Computed values

With r²SCAN, we obtain for an O vacancy holding one H (charge 0; as H on metal; the missing O was bonded to 1 In, 1 Ga and 1 Zn; nearest metals Ga at 2.0 Å, In at 2.0 Å, Zn at 2.1 Å, Zn at 2.8 Å and Ga at 3.0 Å) in InGaZnO$_4$ quenched into the amorphous state at 3 K ps⁻¹ (remark: not checked against measurements; a learned potential made the glass; it may ionize in a larger cell; this form is never the stable one in HSE06) a standard deviation of the whole ESR pattern from In, Ga and H hyperfine splittings of 172.3 mT, a standard deviation of the whole ESR pattern from In, Ga and H hyperfine splittings (without the nucleus that adds most) of 68.0 mT and a participation ratio of the spin (as a share of a cell of about 170 atoms) of 0.053.